Q: What does r²SCAN+rVV10 give for Sn2CdI6 (space group C2/m)?
A: The minimum first-shell distance around Cd is 3.005 Å and the longest Cd bond length in the first coordination shell is 3.034 Å.

Q: What does DFT (PBEsol) give for Cd3PbSe2S2 (space group C2)?
A: The minimum first-shell distance around Cd is 2.511 Å and the longest Cd bond length in the first coordination shell is 2.676 Å.

Task: estimate the r2SCAN meta-GGA result for CdBeSe2 (space group Cm).
Answer: minimum first-shell distance around Cd 2.624 Å and longest Cd bond length in the first coordination shell 2.642 Å

Task: estimate the r2SCAN meta-GGA result for SnCdSiO5 (space group C2/c) (-2.4% uniaxial strain along [001]) (remark: doubtful: two programs disagree under PBEsol).
Answer: minimum first-shell distance around Cd 2.143 Å

Task: estimate the HSE06 hybrid DFT result for CdZnHgMgTe4 (space group Cm).
Answer: minimum first-shell distance around Cd 2.810 Å and longest Cd bond length in the first coordination shell 2.838 Å